First-principles data

At the r2SCAN+rVV10 level, a free-standing (101) film of 8 cation layers cut from polar orthorhombic (Pca21) ZrO2 (polar axis c, with 3 H2O taken up on each face per 37 Å² cell) (remark: not checked against measurements; it may have no barrier to the lower form; only metastable) shows a relaxation of the metal-layer spacing d_7,8 compared with the bulk crystal (first layer on the positive side of the polarization) of 2.7 %.
At the r2SCAN+rVV10 level, a free-standing (110) film of 8 cation layers cut from monoclinic (P21/c) Hf0.5Zr0.5O2 (Hf and Zr in alternate planes, with 2 × (O replaced by 2 F) on each face per 38 Å² cell) (remark: not checked against measurements) shows a Δd_7,8/d<sub>bulk</sub> (cation layers counted from the higher-vacuum-level face) of 3.9 %.
According to r2SCAN+rVV10, a freestanding (011)-oriented HfO<sub>2</sub> thin film 8 cation layers thick, cut from the ferroelectric orthorhombic Pca2_1 phase (polarization along c, fluorine substituted for oxygen 2:1 on both surfaces, 3 O replaced per surface per 37 Å² cell) (remark: not checked against measurements) has a relaxation of the metal-layer spacing d_7,8 compared with the bulk crystal (first layer on the positive side of the polarization) of -5.8 %.